Task: estimate the HLE17 result for a rhodium dopant on a silicon site (Rh_Si) in wurtzite carborundum (1 out of 36) (remark: doubtful).
Answer: total magnetic moment per cell 1 Bohr magnetons and maximum local spin moment 0.422 Bohr magnetons

Q: What does LDA give for a phosphorus dopant on a tellurium site (P_Te) in tetragonal MnZn3Te4 (manganese zinc telluride) (space group P-42m, tetragonal) (1 out of 16) (remark: doubtful)?
A: The total magnetic moment per cell is 0.350 Bohr magnetons and the maximum local spin moment is 4.493 Bohr magnetons.

Task: estimate the WC result for a copper dopant on a molybdenum site (Cu_Mo) (site 1 of 2) in β-magnesium molybdate (space group C2/m, monoclinic) (1 out of 4).
Answer: total magnetic moment per cell 3 Bohr magnetons and maximum local spin moment 0.588 Bohr magnetons

Task: estimate the r²SCAN result for a ruthenium dopant on a nickel site (Ru_Ni) (site 1 of 2) in α-nickel(II) molybdate (1 out of 4).
Answer: total magnetic moment per cell 6 Bohr magnetons and maximum local spin moment 1.647 Bohr magnetons